Simulation summary

Compound & Symmetry & System & Method & Remark & Result \\
\hline
gas-phase dissociative electron attachment e⁻ + AsMe2(OSiMe3) → AsMe(OSiMe3)⁻ + CH3 & - & - & r²SCAN-D4//ωB97X-D3(BJ) & not checked against measurements & thermochemical threshold energy at 0 K 1.70 eV \\
an O vacancy near the interface of SiO2 on Si(001) (model 3) & - & 0.1 Å into the amorphous SiO2 from interface 1, total charge +1, reaction: Si-H-Si → Si-Si + H on a nearby anion & DFT (r2SCAN) & one path at one site in one model; not checked against measurements & reaction energy (final less initial state) 0.80 eV \\
rutile SnO2 & P42/mnm & Re on Sn's site, charge +2, spin 1/2, about D2h symmetry, nucleus: O with 3 Sn at 2.06 to 2.07 Å, 3.61 Å from the atom with the most spin, mean of 4 alike & hybrid DFT (HSE06) & - & principal ¹⁷O hyperfine value (smallest in size) -0.45 MHz; principal ¹⁷O hyperfine value (middle in size) -0.91 MHz; principal ¹⁷O hyperfine value (largest in size) -1.57 MHz; core-polarization part of the isotropic ¹⁷O hyperfine coupling 0.04 MHz \\
monoclinic HfO2 & - & Nb on the Hf site adjacent to Sn on the Hf site (Nb_Hf–Sn_Hf), charge 0, spin 1/2, about C1 symmetry, nucleus: Hf with 7 O at 2.03 to 2.25 Å, 3.28 Å from the atom with the most spin & hybrid DFT (HSE06) & hardly checked against measurements for such a metal; the isotropic part lacks core polarization & isotropic ¹⁷⁷Hf hyperfine coupling a 6.77 MHz; axial ¹⁷⁷Hf hyperfine coupling b (A∥ = a + 2b) 0.31 MHz \\
clean (2 × 1) Ge(001) surface & - & band of the symmetric Si-Cl stretch of Cl bonded to Si (one mode per cell) at the reacting site after the step SiH2Cl2(g) → SiHCl2* + H* (at the two atoms of one dimer (bare Ge and bare Ge)), 2.6 nm² per periodic cell & DFT (PBEsol) & not checked against measurements; the product may have lower forms & infrared intensity (per cell, field normal to the surface) 38 km/mol \\
non-crystalline In–Ga–Zn oxide with [In]:[Ga]:[Zn] = 5:1:3 & - & Zn atom (bonded to 4 O at 1.98 to 2.07 Å), sample 5, generated by quenching, no defect introduced & r²SCAN with semicore states & such values missed their lab check; a learned potential made the glass; the sign means little, as η is near 1 & quadrupole coupling C_Q of ⁶⁷Zn 18.9 MHz \\
gaseous Co(NMe2) & - & name: (dimethylamido)cobalt & binary-encounter-Bethe (BEB) theory on Hartree-Fock orbitals with an ωB97M-V threshold & not checked against measurements; its ionization threshold is unsure; a ground state's spin is unsure; spin-contaminated & total electron-impact ionization cross section at 8 eV 0.109 Å²; total electron-impact ionization cross section at 10 eV 0.675 Å²; total electron-impact ionization cross section at 12 eV 1.25 Å²; total electron-impact ionization cross section at 15 eV 2.36 Å² \\
SiMe4 adsorbed on bare β-Si3N4(0001) & - & associative (non-dissociative) adsorption at 0.67 nm⁻² & rev-vdW-DF2//r²SCAN+rVV10 & not checked against measurements; the surface is metastable, as it has a lower form; at best metastable, as a reacted form is lower in r2SCAN+rVV10 & adsorption energy (negative if bound) -1.04 eV \\